Calculated properties

Compound; Symmetry; Case; Method; Remark; Result
ordered Cd0.2Zn0.8S; I-4m2; -; Stillinger-Weber (force field); -; mean atomic volume 20.7 Å³/atom
K2MnS2; Ibam; same cell size and shape as Rb2MnS2; DFT (PBE); -; magnetization M 1.00 μB per atom
Hf5C2Ge2Sn; R3m; -; PET-MAD-S 1.6 (machine-learned potential); -; enthalpy of formation -0.08 eV per atom
WVS4; -; sheet, +3% biaxial strain in its plane; DFT (PBE); -; "mean NN distance 2.401 Å; thickness t measured between outermost atomic centres 2.990 Å; minimum distance from V to its nearest neighbors 2.385 Å; maximum first-shell V–neighbour separation r_max 2.417 Å"
titanium phosphide; P63/mmc; -; DFT (PBE); -; "DOS within ~0.2 eV of EF 0.718 states/eV per atom; mean carrier speed at the Fermi energy 3.454 10⁵ m/s"
KNaZn2F6; Fm-3m; ε_[001] = +1.5%, uniaxial; DFT (PBE); -; conduction-band effective mass 0.45 m0
rock-salt NbC; Fm-3m; -; PBEsol+SOC; -; "DOS within ~0.2 eV of EF 0.368 states/eV per atom; mean carrier speed at the Fermi energy 8.077 10⁵ m/s"
ordered Zr0.5Hf0.5N; P4/mmm; -; MACE-MPA-0 (machine-learned potential); without LO-TO splitting; maximum zone-center phonon frequency (no LO-TO splitting) 455 cm⁻¹